compound	case	theory	remark	shortest Ga-C bond distance [Å]	max. Ga-C bond distance [Å]	interatomic distance of the Ga-Ge bond (adsorbate to substrate) [Å]	height along the surface normal, measured from the adsorbate-free slab's topmost heavy atom [Å]
clean Ge(100)-p(2×2) surface with asymmetric dimers	Ga atom (bonded to 3 C, and to Ge of the surface) of intact adsorbed GaEt3, at a coverage of 0.78/nm²	r2SCAN+rVV10	at best metastable, as a reacted form is lower	1.98	2.07	2.62	1.9